DFT results

crystal, space group, theory, result
La2Rh4CuGa3, P-4m2, r2SCAN, width of hyperbolic range 0.00 eV; mean interband ε2 from 800 to 2500 nm 38
As₂Te₂S, "P1̄, no. 2", r2SCAN+rVV10, hole mass (at 9° from [1−10]) 0.39 m_e; hole mass (at 17° from [110]) 0.89 m_e; hole mass (at 10° from the normal to the ab plane) 3.7 m_e
Ti6MoCo, I4/mmm, r2SCAN, states at the Fermi level per eV per atom of its element (Ti 3d) 0.93; states at the Fermi level per eV per atom of its element (Mo 4d) 0.55; states at the Fermi level per eV per atom of its element (Co 3d) 0.56
SrAgGa, C2/m, r2SCAN, width of hyperbolic range 0.00 eV; mean interband ε2 from 800 to 2500 nm 30
Ti₁₂GaAl₃, "Pmmm, no. 47", r2SCAN, "electrons per atom (filled shells, Ti 3d) 2.9; band centre from the Fermi level (filled shells, Ti 3d) -1.25 eV; electrons per atom (filled shells, Ga 4s) 1.2; band centre from the Fermi level (filled shells, Ga 4s) -6.97 eV; electrons per atom (filled shells, Ga 4p) 2.9; band centre from the Fermi level (filled shells, Ga 4p) -2.44 eV"
Ti6CuSn2, P-62m, r2SCAN, resistivity times mean free path along worst axis 65.6 ×10⁻¹⁶ Ω m²
ZrTiAuIn, "P4mm, no. 99", r2SCAN, states at Fermi level with spin-orbit coupling 0.73 per eV per atom
Cu₂MoTe₄, "I4̄2m, no. 121", HSE06, calculated band gap 0.80 eV
RbKMgCl4, I4mm, HSE06, calculated band gap 6.36 eV
AlCrCl₆, "C2, no. 5", r2SCAN+U+rVV10, mean electron mass 7.60 m_e
Ba3Mg2PuO9, P-3m1, r2SCAN, "electrons per atom (filled shells, O 2p) 5.0; band centre from the Fermi level (filled shells, O 2p) -2.45 eV"
CaCu3Mn2Ru2O12, C2/m, r2SCAN+U, mean Bader charge (Ca) 1.62 e; mean Bader charge (Cu) 1.22 e; mean Bader charge (Mn) 1.90 e; mean Bader charge (Ru) 2.02 e; mean Bader charge (O) -1.09 e